Task: estimate the WC result for a (010) film of CaPb2Te3 (about 10 Å thick).
Answer: theoretical band gap 0.99 eV

Q: What does DFT-HSE06 give for BaScP [#129]?
A: The theoretical band gap is 0.00 eV.

Task: estimate the PBEsol+DMFT result for a TaIrNiZn(100) slab [#119] (3.9 Å film).
Answer: theoretical band gap 0.00 eV

Task: estimate the DFT (LDA) result for AgCdGaSe3 [#9].
Answer: theoretical band gap 0.00 eV